DFT results

formula	space group	system	functional	remark	result
otherwise H-terminated Ge(110)	-	reaction AsH2* + H* → AsH* + H2(g) (elimination from an adsorbed fragment; the group's H leaves with the other site's H) at two bonded surface atoms (Ge-AsH2 and Ge-H), 1.36 nm² supercell	r2SCAN+rVV10	not checked against measurements; the path's product lies well above the lowest	reaction energy (to the separated products) 1.68 eV; reaction energy (to the adsorbed products, before desorption) 1.64 eV; desorption energy of the gaseous product 0.04 eV
halite-type ZnO with manganese replacing 8.33% of the host cations	-	cell and ions relaxed to zero stress, single Zn44Mn4O48 SQS cell	HSE06 on r2SCAN+rVV10 geometries	the same calculation in r2SCAN+rVV10 missed its lab check; a structure has almost no gap, so the k-mesh may be too coarse	energy relative to the wurtzite phase 242.8 meV per formula unit
wurtzite GaN	-	(N_{i} + Mn_{Ga}) complex, 0 charge state, S = 5/2, symmetry close to C1	PBEsol on HSE06 geometries	a state with opposed spins is lower; not HSE06's ground state	net spin on all the Ga atoms 0.21 electrons; net spin on all the Mn atoms 3.58 electrons; net spin on all the N atoms 1.20 electrons
amorphous oxide with a metal composition of In:Ga:Zn = 10:1:1	-	Ga atom (neighbours O at 1.82, 1.85 and 1.91 Å; H at 1.63 Å; nearest metal In at 3.09 Å; 1.63 Å from the defect) at an O vacancy holding one H (charge +1; as H on metal; the missing O was bonded to 2 In and 1 Ga; nearest metals Ga at 2.0 Å, In at 2.3 Å, In at 2.7 Å, Zn at 3.7 Å and Ga at 3.8 Å)	LAK on r2SCAN geometries	such values missed their lab check; a learned potential made the glass	quadrupole coupling C_Q of ⁷¹Ga 18.6 MHz; field-gradient asymmetry η 0.25
SiO2(101) (α-cristobalite, single SiOH: 4.9 nm⁻²)	-	Sr atom (bonded to 10 C, and to 3 O of the surface) of intact adsorbed SrCp2, surface coverage 0.61 nm⁻²	HSE06 ΔSCF on r2SCAN+rVV10 geometries	its lab check passed, but had no case like this; its calibration, in a metal, may not carry over	core-level Sr 3d5/2 binding energy (from the vacuum level of the adsorbate-free surface, calibrated to one measured line) 138.37 eV
intermediate minimum along the reaction coordinate for Sn–O scission by HCl in the water-solvated SnO2 model cluster Sn(OH)F2-OSn(OH)3	-	3 further explicit waters, etchant at 1 mol/L, its parts already together, a path on which the metal first binds the new group; at this point: with the bond whole and a new group other than water on the metal	ωB97M-V/SMD//B3LYP-D4	-	Sn-O Wiberg bond order (bond to the leaving group) 0.41; intrinsic atomic orbital charge on the central Sn 1.92 e; intrinsic atomic orbital charge on the leaving O -0.85 e; Sn-Cl Wiberg bond order (new bond) 0.69
amorphous indium zinc oxide with an atomic In:Zn ratio of 2:1	-	O atom (neighbours Zn at 2.01 Å (which has 4 O), In at 2.03 Å (4 O), In at 2.17 Å (6 O), In at 2.23 Å (6 O); 3.92 Å from the defect) at an O vacancy (charge +2; the missing O was bonded to 3 In and 1 Zn; nearest metals In at 2.3 Å, Zn at 2.4 Å, In at 2.7 Å, In at 2.8 Å and In at 3.0 Å)	HSE06 ΔSCF on r2SCAN geometries	not checked against measurements; a learned potential made the glass; includes a lasting rearrangement of the glass; without the cell's charged background, about 0.2 eV higher per unit of positive charge	core-level O 1s binding-energy shift (relative to its element's mean in the defect-free film) 0.74 eV
Ru	P63/mmc	C-S pair (interstitial C and S on Ru's site), 96-site supercell	PBEsol on rescaled r2SCAN geometries	not checked against measurements; the interaction reaches far, so further shells and periodic images may matter	binding energy (of the most stable configuration found, positive if they attract) 0.645 eV